{"formula": "Zr6PtIn", "sg": "Pm-3", "case": "neutral V_Pt defect, 32-atom cell", "xc": "DFT-HSE06", "density of states within about 0.4 eV of the Fermi level [states/eV per atom]": 0.826}
{"formula": "Sb3AsS6", "case": "neutral V_As defect in a sheet, 40-atom cell", "xc": "rev-vdW-DF2", "remark": "doubtful", "net spin moment of the cell [μB]": 0.000, "largest spin moment on one atom [μB]": 0.000}
{"formula": "Y3RuGa3Ge2", "sg": "P31m", "case": "neutral Ga_Ge defect, 27-atom cell, from the pure elements", "xc": "DFT-r2SCAN", "formation energy [eV]": 0.41}
{"formula": "La3Co3Sb(0001) surface", "sg": "P63/m", "case": "10.6 Å film", "xc": "N12", "density of states within about 0.2 eV of the Fermi level [states/eV per atom]": 0.908, "largest spin moment on one atom [μB]": 0.010}
{"formula": "Cd2TiO4", "sg": "P4322", "xc": "HLE17", "median energy of the optical transitions [eV]": 5.972}
{"formula": "MgCd5S4Te2", "sg": "Cm", "case": "Cu substituting for Cd (site 3 of 5), 1 in 15", "xc": "DFT-PBEsol", "remark": "doubtful", "substitution energy [eV]": 1.07}
{"formula": "Sc2AgGa(110) surface", "sg": "P4/mmm", "case": "11.7 Å film", "xc": "DFT-HSE06", "density of states within about 0.2 eV of the Fermi level [states/eV per atom]": 0.573}
{"formula": "Zr4IrGa", "sg": "I422", "case": "neutral V_Ga defect, 24-atom cell, from the pure elements", "xc": "DFT-PBEsol", "formation energy [eV]": 2.68}
{"formula": "Ga7P3As2Sb2", "sg": "Cm", "xc": "r2SCAN+SOC", "remark": "doubtful: it includes the strain energy of another functional's geometry", "formation energy [eV/atom]": -0.38}
{"formula": "Al2GaS3", "sg": "C2/m", "xc": "HSE06+D3(BJ)", "remark": "doubtful: it includes the strain energy of another functional's geometry", "energy of mixing from GaS and AlS in the C2/m structure [meV/atom]": -3.296}
{"formula": "Mg2La3In(110) surface", "sg": "P4/mmm", "case": "11.0 Å film", "xc": "HISS", "remark": "doubtful: it includes the strain energy of another functional's geometry", "surface energy [J/m2]": 0.83}
{"formula": "Na5InS4", "sg": "P21/m", "case": "Zn_In defect, 1 in 4", "xc": "DFT-HSE06", "remark": "doubtful: it includes the strain energy of another functional's geometry", "substitution energy [eV]": 1.89}
{"formula": "BaCaZnNSb", "sg": "P21/m", "xc": "DFT-HSE06", "formation energy [eV/atom]": -0.83}
{"formula": "Co3PdNi2", "sg": "P3m1", "xc": "DFT-PBEsol", "formation energy [eV/atom]": 0.08}
{"formula": "Hf2TiS2Se4", "sg": "C2/m", "case": "nanosheet, 1 layer", "xc": "r2SCAN+D3(BJ)", "ionization energy [eV]": 5.86}
{"formula": "La2ScRh4P3", "sg": "P-4m2", "case": "neutral La interstitial, 30-atom cell", "xc": "DFT-PBEsol", "density of states within about 0.4 eV of the Fermi level [states/eV per atom]": 0.604}